Calculated properties

When a 2D sheet of CrOI is calculated with PBEsol (remark: not the ground state), the net magnetization is 1.00 μ_B/atom.